Computed values

According to r2SCAN+rVV10, BaBe2Cl6 (space group P1) has a mean atomic volume of 22.5 Å^3/atom.
At the r2SCAN+rVV10 level, Sc2AsCl2 (space group P-3m1) shows a flat-surface solar absorptance of 65 %, a −ε′/ε″ (633 nm) of 0.00 and an optical reflectance for 633 nm light of 22 %.